{"formula": "PmDyV2O8", "sg": "I-4m2", "xc": "DFT (r2SCAN)", "hole mass (in the ab plane) [m_e]": 3.6, "hole mass (along c) [m_e]": 7.1}
{"formula": "Ca2Tl3Cl7", "sg": "Cmmm", "xc": "r²SCAN+rVV10", "hole mass (along a) [m_e]": 2.3, "hole mass (along c) [m_e]": 24, "hole mass (along b) [m_e]": 32}
{"formula": "Rb2Nd2PaSe6", "sg": "C2/m", "xc": "r²SCAN+rVV10", "hole mass (along a) [m_e]": 39}
{"formula": "InZnRbAs2", "sg": "C2/m", "xc": "r²SCAN+rVV10", "hole mass (along b) [m_e]": 0.20, "hole mass (along a) [m_e]": 2.7, "hole mass (normal to the ab plane) [m_e]": 13}
{"formula": "NH4NiGa2(PO4)3·2H2O", "sg": "C2/c", "xc": "r²SCAN+U", "hole mass (at 9° from a) [m_e]": 3.1, "hole mass (along b) [m_e]": 7.1, "hole mass (at 9° from the normal to the ab plane) [m_e]": 18}
{"formula": "LiAuBr2", "sg": "R-3m", "xc": "r²SCAN+rVV10", "hole mass (in the ab plane) [m_e]": 1.7, "hole mass (along c) [m_e]": 1.2}
{"formula": "NbSrF6", "sg": "R-3m", "xc": "DFT (r2SCAN)", "hole mass (in the ab plane) [m_e]": 24}
{"formula": "ScLaO3", "sg": "P63/mmc", "xc": "DFT (r2SCAN)", "hole mass (in the ab plane) [m_e]": 4.1, "hole mass (along c) [m_e]": 1.2}
{"formula": "Tl3K5O", "sg": "Cmcm", "xc": "DFT (r2SCAN)", "hole mass (along c) [m_e]": 0.25, "hole mass (along b) [m_e]": 3.9, "hole mass (along a) [m_e]": 21}
{"formula": "C12H6O4S2", "sg": "P21/c", "xc": "r²SCAN+rVV10", "hole mass (along b) [m_e]": 10, "hole mass (at 4° from a) [m_e]": 17, "hole mass (at 4° from the normal to the ab plane) [m_e]": 34}
{"formula": "HoCe2Rb3S6", "sg": "C2/m", "xc": "r²SCAN+rVV10", "hole mass (along b) [m_e]": 37, "hole mass (along a) [m_e]": 38}
{"formula": "CrV2P3O12", "sg": "C2/c", "xc": "r²SCAN+U", "hole mass (along b) [m_e]": 9.7, "hole mass (at 24° from the normal to the ab plane) [m_e]": 19}
{"formula": "Tl2TeI2Cl4", "sg": "I4/m", "xc": "r²SCAN+rVV10", "hole mass (in the ab plane) [m_e]": 1.3, "hole mass (along c) [m_e]": 1.3}
{"formula": "WK2O4", "sg": "C2/m", "xc": "DFT (r2SCAN)", "hole mass (at 24° from [101]) [m_e]": 3.2, "hole mass (at 6° from [10−1]) [m_e]": 3.9, "hole mass (along b) [m_e]": 5.6}
{"formula": "CrCe6Si2S14", "sg": "P1", "xc": "DFT (r2SCAN)", "hole mass (at 25° from a) [m_e]": 6.5, "hole mass (at 13° from b) [m_e]": 8.7, "hole mass (at 19° from [101]) [m_e]": 15}
{"formula": "Na2NbO2(AsO4)", "sg": "C2/c", "xc": "DFT (r2SCAN)", "hole mass (at 7° from a) [m_e]": 5.9, "hole mass (along b) [m_e]": 10, "hole mass (at 7° from the normal to the ab plane) [m_e]": 32}